Ga₃BaNaP₄ (P-43m, #215)
functional: PET-MAD-S 1.6 (machine-learned potential)
volume: 26.0 Å³/atom

Ce₂O₃(0001) (P-3m1, #164), 5.9 Å thick
functional: revPBE
work function: 2.43 eV
measured: Ce2O3 (phase not stated): work function 3.21 eV (1700 K, effective work function, thermionic emission)

GeSb₂STe₃ (R3m, #160), sheet, number of layers: 1
functional: LDA
formation energy: -0.07 eV/atom

ZnWO4 (C2/c), sheet, 2 layers
functional: r²SCAN0
electron affinity: 3.60 eV